We ran r2SCAN+rVV10 on tetragonal HfO₂ (P42/nmc) (coherent with the (101) plane of the polar phase at -1% biaxial strain, in its own most stable orientation) and found that its effective coordination number of Hf is 6.6, its mean bond length of Hf is 2.133 Å, its effective coordination number of O is 3.3 and its mean bond length of O is 2.133 Å.
When Hf₀.₅Zr₀.₅O₂ in space group Pca2₁ (No. 29) (coherent with the (111) plane of the polar phase at +1% biaxial strain, in its own most stable orientation, one SQS supercell (Hf₁₆Zr₁₆O₆₄)) is calculated with r2SCAN+rVV10, the effective coordination number of Hf is 6.8, the mean bond length of Hf is 2.139 Å, the effective coordination number of Zr is 6.7, the mean bond length of Zr is 2.151 Å, the effective coordination number of O is 3.4 and the mean bond length of O is 2.144 Å.